Computed values

Within r2SCAN on HSE06 geometries, a pair made of an aluminum dopant on a silicon site and antisite carbon on the silicon sublattice in 4H-SiC (4H polytype, charge 0, spin 1/2, on the quasi-cubic site of Si and the quasi-cubic site of Si, about C1 symmetry, nucleus: Al with 4 C at 1.95 to 2.16 Å, part of the defect, 2.16 Å from the atom with the most spin) is found to have a quadrupole coupling constant CQ(²⁷Al) of 12.1 MHz and a N↑ − N↓ in the atom's Voronoi cell of 0.036 electrons.
Within DD-PBE0 on HSE06 geometries, a pair made of a hafnium dopant on an aluminum site and a magnesium dopant on an aluminum site in aluminum nitride (AlN) (charge +1, spin 1/2, about Cs symmetry, nucleus: Al with 4 N at 1.87 to 1.91 Å, 1.91 Å from the atom with the most spin) is found to have a quadrupole coupling constant CQ(²⁷Al) of 5.63 MHz and a N↑ − N↓ in the atom's Voronoi cell of -0.004 electrons.
Within PBEsol on HSE06 geometries, a pair made of a calcium dopant on an aluminum site and a silicon dopant on an aluminum site in alpha-Al₂O₃ (charge +1, spin 1/2, about C1 symmetry, nucleus: Al with 6 O at 1.80 to 2.18 Å, 2.18 Å from the atom with the most spin) is found to have a quadrupole coupling constant CQ(²⁷Al) of -6.94 MHz and a N↑ − N↓ in the atom's Voronoi cell of -0.002 electrons.
A pair made of an aluminum dopant on a hafnium site and the hydrogen interstitial in ferroelectric orthorhombic HfO₂ (charge +1, spin 1/2, about C1 symmetry, nucleus: Al with 5 O at 1.85 to 1.97 Å and 1 H at 2.12 Å, part of the defect, 2.47 Å from the atom with the most spin) was studied in DD-PBE0 on HSE06 geometries (remark: a lower, rearranged state exists; the electron may be partly the host's own), where its quadrupole coupling constant CQ(²⁷Al) equals 5.48 MHz and its N↑ − N↓ in the atom's Voronoi cell equals 0.000 electrons.